Calculated properties

rhombohedral Ga6PbSi4 in R-3c | r2SCAN meta-GGA | share of sunlight that a flat surface absorbs 18 % | plasmonic quality −ε1/ε2 at 350 nm 2.06 | reflectance at 350 nm 83 % | transmittance of daylight through a film 10 nm thick 8 % | contrast of the reflectance between polarisations at 350 nm 2 points | ratio of the second-greatest to the greatest of the three principal plasma energies 0.85
cubic PtGaGe in F-43m | r2SCAN meta-GGA | share of sunlight that a flat surface absorbs 35 % | plasmonic quality −ε1/ε2 at 800 nm 0.49 | reflectance at 800 nm 64 % | transmittance of daylight through a film 10 nm thick 30 % | contrast of the reflectance between polarisations at 800 nm 0 points
tetragonal ScGa3Al2 in P4/mmm | r2SCAN meta-GGA | share of sunlight that a flat surface absorbs 25 % | plasmonic quality −ε1/ε2 at 633 nm 0.55 | reflectance at 633 nm 74 % | transmittance of daylight through a film 10 nm thick 10 % | contrast of the reflectance between polarisations at 633 nm 1 points | ratio of the second-greatest to the greatest of the three principal plasma energies 1
tetragonal NaSr3Bi4I2 in I4/mmm | r2SCAN meta-GGA | share of sunlight that a flat surface absorbs 38 % | plasmonic quality −ε1/ε2 at 633 nm 0.84 | reflectance at 633 nm 67 % | transmittance of daylight through a film 10 nm thick 78 %
tetragonal SrPt2Ge2 in I4/mmm | r2SCAN meta-GGA | share of sunlight that a flat surface absorbs 40 % | plasmonic quality −ε1/ε2 at 532 nm 0.27 | reflectance at 532 nm 43 % | transmittance of daylight through a film 10 nm thick 45 % | contrast of the reflectance between polarisations at 532 nm 4 points
hexagonal ZrCo3B2 in P6/mmm | r2SCAN meta-GGA | share of sunlight that a flat surface absorbs 39 % | plasmonic quality −ε1/ε2 at 450 nm 0.12 | reflectance at 450 nm 52 % | contrast of the reflectance between polarisations at 450 nm 2 points
orthorhombic ZrNbP in Pnma | r2SCAN meta-GGA | share of sunlight that a flat surface absorbs 44 % | plasmonic quality −ε1/ε2 at 633 nm 0.00 | reflectance at 633 nm 55 %
Y3Pd2Pt4In3 in I4/mmm | r2SCAN meta-GGA | share of sunlight that a flat surface absorbs 28 % | plasmonic quality −ε1/ε2 at 633 nm 1.75 | reflectance at 633 nm 75 % | transmittance of daylight through a film 10 nm thick 58 % | contrast of the reflectance between polarisations at 633 nm 3 points | ratio of the second-greatest to the greatest of the three principal plasma energies 1
cubic Laves phase SrPt2 | r2SCAN meta-GGA | share of sunlight that a flat surface absorbs 40 % | plasmonic quality −ε1/ε2 at 633 nm 0.49 | reflectance at 633 nm 64 % | transmittance of daylight through a film 10 nm thick 27 %
tetragonal KPd2Sb2 in I4/mmm | r2SCAN meta-GGA | share of sunlight that a flat surface absorbs 41 % | plasmonic quality −ε1/ε2 at 633 nm 0.36 | reflectance at 633 nm 53 % | transmittance of daylight through a film 10 nm thick 47 % | contrast of the reflectance between polarisations at 633 nm 24 points | ratio of the second-greatest to the greatest of the three principal plasma energies 1
α-Rh2As | r2SCAN meta-GGA | share of sunlight that a flat surface absorbs 43 % | plasmonic quality −ε1/ε2 at 633 nm 0.00 | reflectance at 633 nm 49 % | transmittance of daylight through a film 10 nm thick 26 % | contrast of the reflectance between polarisations at 633 nm 0 points | mean ε2 of the transitions between bands from 800 to 2500 nm 14.0
CsRu2Sb2 in I4/mmm | r2SCAN meta-GGA | share of sunlight that a flat surface absorbs 58 % | plasmonic quality −ε1/ε2 at 633 nm 0.00 | reflectance at 633 nm 43 % | transmittance of daylight through a film 10 nm thick 27 % | contrast of the reflectance between polarisations at 633 nm 1 points | mean ε2 of the transitions between bands from 800 to 2500 nm 10.0
trigonal RePt6Cu2 in P-3m1 | r2SCAN+rVV10 | share of sunlight that a flat surface absorbs 25 % | plasmonic quality −ε1/ε2 at 633 nm 0.70 | reflectance at 633 nm 71 % | transmittance of daylight through a film 10 nm thick 18 % | contrast of the reflectance between polarisations at 633 nm 8 points | mean ε2 of the transitions between bands from 800 to 2500 nm 64.5
rhombohedral SrCu2Al in R-3m | r2SCAN meta-GGA | share of sunlight that a flat surface absorbs 33 % | plasmonic quality −ε1/ε2 at 633 nm 0.86 | reflectance at 633 nm 61 % | share of daylight that a film 10 nm thick passes 49 %
tetragonal Ni2GaAl2Si in P-4m2 | r2SCAN meta-GGA | share of sunlight that a flat surface absorbs 29 % | plasmonic quality −ε1/ε2 at 633 nm 1.47 | reflectance at 633 nm 67 % | transmittance of daylight through a film 10 nm thick 56 %
tetragonal Sc2RuHg in P4/mmm | r2SCAN meta-GGA | share of sunlight that a flat surface absorbs 45 % | plasmonic quality −ε1/ε2 at 633 nm 0.04 | reflectance at 633 nm 50 % | transmittance of daylight through a film 10 nm thick 34 % | contrast of the reflectance between polarisations at 633 nm 0 points | ratio of the second-greatest to the greatest of the three principal plasma energies 0.73